- TaIrGa (space group P6₃/mmc, hexagonal): GGA-PBE volume 15.6 Å^3/atom
- Sc₂Pb (space group P6₃/mmc, hexagonal): r²SCAN E_f -0.49 eV per atom